* amorphous In-Zn oxide (In:Zn = 1:2), Zn atom (with a share of the trapped electrons; neighbours O at 1.92 and 1.99 Å; nearest metal Zn at 2.43 Å; 4.69 Å from the defect) at interstitial H (charge -1; as a hydroxyl; nearest metals Zn at 2.5 Å, Zn at 2.5 Å, In at 2.7 Å, In at 2.9 Å and Zn at 3.0 Å): HSE06 on r²SCAN geometries (remark: such values missed their lab check; a learned potential made the glass; it may ionize in a larger cell; metals trap two of the electrons, and in HSE06 such forms are almost never as stable as charge +1; includes a lasting rearrangement of the glass) ⁶⁷Zn quadrupole coupling constant (C_Q) 42.4 MHz, ηQ 0.74